DFT results

Task: estimate the r2SCAN+D3(BJ) result for TiHfSe₂TeS in No. 156 ((1+1) SL) (remark: doubtful).
Answer: density of states within about 0.4 eV of the Fermi level 0.178 states/eV per atom

Task: estimate the PBE+D3(BJ) result for an ultrathin sheet of molybdenum(IV) selenide (bilayer, parallel stacking, Se over Mo).
Answer: lattice constant a 3.283 Å, mean distance to the nearest neighbour 2.529 Å, height between the outermost atoms 9.712 Å and spacing of the two layers' centres 6.361 Å

Q: What does SevenNet-l3i5 (machine-learned potential) give for Hf₂SiGeO₈ in No. 82?
A: The volume is 10.2 Å³/atom.

Task: estimate the vdW-DF-cx result for PdBrCl in R-3m (4 + 4 superlattice).
Answer: volume 21.7 Å³/atom

Task: estimate the GGA-PBEsol result for Sn₂ZnMgO₆ in No. 6 ((2+2) SL).
Answer: electron effective mass 0.15 m_e

Q: What does revTPSS give for tin monophosphide in No. 164 (remark: doubtful: it includes the strain energy of another functional's geometry)?
A: The formation energy is 0.00 eV/atom.

Q: What does MACE-MPA-0 (machine-learned potential) give for Cu₃NiIr₂Co₂ in No. 3 ((1+1) SL)?
A: The volume is 12.4 Å³/atom.

Q: What does GGA-PBEsol give for HgPbMg2Se4 in P3m1 (3 + 3 superlattice)?
A: The formation energy is -0.70 eV/atom.

Task: estimate the PET-MAD-S 1.6 (machine-learned potential) result for Cs2SnGeBr6 in P4/mmm (1 + 1 superlattice).
Answer: bulk modulus 22 GPa

Task: estimate the GGA-PBE result for LuYO₃ in No. 156 ((1+1) SL).
Answer: transverse speed of sound in a polycrystal 2.276 km/s and elastic Debye temperature 323.1 K

Q: What does LDA give for an ultrathin sheet of B₂CTe (bilayer, one layer rotated by 180°, B directly above Te) (remark: doubtful)?
A: The work function is 3.37 eV.

Q: What does SevenNet-l3i5 (machine-learned potential) give for Zn₂Co₂Ru₂SiGe in No. 115 ((2+2) SL)?
A: The volume is 12.6 Å³/atom.

Q: What does GGA-PBEsol give for ordered Mg₀.₅Zn₀.₅O in No. 115?
A: The calculated band gap is 1.98 eV.
In experiments on Mg0.5Zn0.5O (alloy), the band gap is 4.5 eV (film).

Task: estimate the LDA result for Zn₃Li₂Te₄ in No. 215.
Answer: density 5.334 g/cm³, mean distance to the nearest neighbour 2.622 Å, lattice constant a 6.076 Å and mean distance from Li to its 4 nearest neighbours 2.631 Å

Task: estimate the PBEsol+D3 result for ordered Si₀.₅Ge₀.₅C₃ in No. 115 ((1+1) SL).
Answer: elastic Debye temperature 1222 K

Task: estimate the PBE+D3(BJ) result for PbSiGe₂ in No. 160.
Answer: density of states within about 0.4 eV of the Fermi level 0.161 states/eV per atom